Computed values

## WHfS2Se2 [P3m1]
SCAN results
remark: doubtful: it includes the strain energy of another functional's geometry
energy of formation: -0.96 eV per atom

## MoPt3 [Pm-3m]
MACE-MPA-0 (machine-learned potential) results
shear modulus (Hill average): 97.28 GPa
Young's modulus (Hill average): 260.9 GPa
elastic constant C11: 374.1 GPa
elastic constant C12: 223.0 GPa
elastic constant C44: 115.2 GPa
Poisson's ratio (Hill average): 0.341

## C12Cl8N4O2 [C2/m]
DFT-LDA results
hole mass (harmonic mean over directions): 2.134 m_e

## L12 PdCu3, -3% uniaxial strain along [111], other dimensions held
HSE results
calculated band gap: 0.00 eV
experiment: unstrained PdCu3 (Fm-3m): band gap 0 eV (a metal, no gap)

## Y2CoWO6 [R-3]
vdW-DF-cx results
remark: doubtful: it includes the strain energy of another functional's geometry
energy of formation: -2.54 eV per atom

## PdTe6Br2 [P-1]
r²SCAN+rVV10 results
volume: 30.4 Å³ per atom

## CBrN [P4/nmm]
vdW-DF3-opt1 results
volume: 21.3 Å³ per atom

## Mo2STe3 [P3m1], P3m1 order with 18% unlike pairs
rev-vdW-DF2 results
energy of formation: -0.40 eV per atom

## Cs2PbF2I4 [I4/mmm]
PBEsol+D3 results
energy of formation: -1.70 eV per atom

## MgCdBeSnS4 [I-4]
HSE results
mean electron mass: 0.48 electron masses

## Mg4SSe3 [Amm2], +3.6% biaxial strain in the (001) plane, other dimensions held
GGA-PBEsol results
mean electron mass: 0.20 electron masses

## Cr2W5 [C2/m]
PBEsol+DMFT results
largest lasting moment of a d shell in the paramagnet: 0.103 μB
largest instantaneous moment of a d shell: 1.854 μB
mass enhancement of the quasiparticles: 1.096

## Ba2TlNbO6 [R-3], +1.6% uniaxial strain along [0001]
GGA-PBEsol results
volume: 14.8 Å³ per atom

## AgCuIn2Te4 [I-42m]
M06-HF results
onset of strong absorption (10 per μm): 5.627 eV
reflectance at 589 nm: 14.92 %
refractive index at 589 nm: 2.259
extinction coefficient at 589 nm: 0.000
refractive index at 193 nm: 3.087
extinction coefficient at 193 nm: 0.481

## Pb3GeO [Pm-3m], on the lattice of Pb3SiO
DFT-LDA results
density of states within about 0.2 eV of the Fermi level: 0.226 states/eV per atom

## Rh5RuAl6 [Cmmm]
vdW-DF-C09 results
density of states within about 0.4 eV of the Fermi level: 0.185 states/eV per atom

## Cd4SSe2Te [P-4m2]
MACE-MPA-0+D3(BJ) (machine-learned potential) results
bulk modulus: 46 GPa

## Y2AuCd [Fm-3m]
GGA-PBEsol results
remark: without LO-TO splitting
top optical phonon: 148 cm⁻¹

## monoclinic WO3 [P21/c], +1.5% biaxial strain in the (010) plane
HSE results
calculated smallest direct gap: 2.489 eV
experiment: unstrained WO3 (P21/c): smallest direct gap 3.5 eV (direct optical gap, photoelectrochemical)

## Ti4Ge3O [Cmmm]
PBEsol+U results
density of states within about 0.2 eV of the Fermi level: 0.618 states/eV per atom

## Hf5ZrSe8 [P1]
GGA-PBEsol results
volume: 21.3 Å³ per atom

## KLuTe4 [P4/nbm]
MGGAC results
mean electron mass: 0.56 electron masses

## Pt4MgGa5 [Cm], +1% uniaxial strain along [001]
MS-B86bl results
density of states within about 0.2 eV of the Fermi level: 0.257 states/eV per atom

## SrHOF [P6_3mc]
r²SCAN results
volume: 13.3 Å³ per atom